Computed values

PdYTeO6 (#163)
functional: r2SCAN
density ρ: 6.03 g cm⁻³

francium bismuth copper bromide Fr2BiCuBr6 (#225)
functional: r²SCAN shifted to the HSE06 gap + SOC
zero-frequency electronic refractive index: 2.40
high-frequency dielectric constant: 5.78
n(589 nm): 3.04
photon energy at which the direct absorption coefficient reaches 1 μm⁻¹: 2.19 eV
calculated onset energy in excess of the band gap Eg: 0.70 eV
photon energy at which the direct absorption coefficient reaches 10 μm⁻¹: 2.40 eV

Cr2VO5 (I41/amd)
functional: r²SCAN+U
density-of-states mass of conduction electrons: 0.90 m₀
effective density of states in the conduction band at 300 K: 2.2e+19 cm^-3
spacing of the two lowest conduction bands in the spin channel of the CBM: 0.18 eV
E_CBM(opposite spin) − E_CBM: 0.53 eV
valence-band hole effective mass: 1.1 m₀
hole DOS mass mdh: 0.67 m₀

sodium thorium sulfide Na4ThS4 (#12)
functional: r²SCAN+rVV10
average partial charge on sodium by Bader partitioning: 0.85 e
average partial charge on thorium by Bader partitioning: 2.36 e
average partial charge on sulfur by Bader partitioning: -1.44 e

AuZnGa2 intermetallic (#11)
functional: r2SCAN
DOS at the Fermi level: 0.25 per eV per atom

Ba6Sr2RhAu (Fm-3m)
functional: r2SCAN
shortest Ba–Rh distance: 3.08 angstrom
shortest Ba–Au distance: 3.32 angstrom
shortest Ba–Sr distance: 4.52 angstrom

LaZnZr2N4 (Cmcm)
functional: r2SCAN
Vzz at the La nucleus: 6.34 ×10²¹ V/m²
electric field gradient asymmetry η at the lanthanum nucleus: 0.03
magnitude of the La quadrupole coupling constant: 31.6 MHz
max. NQR freq. (La): 6.77 MHz
Vzz at the Zn nucleus: -0.51 ×10²¹ V/m²
electric field gradient asymmetry η at the zinc nucleus: 0.83

Hf2Pt2Sn intermetallic (#127)
functional: r2SCAN
L* value: 79
CIELAB red-green coordinate a*: 1
CIELAB b*: 0.00
C* value in CIELAB color space: 1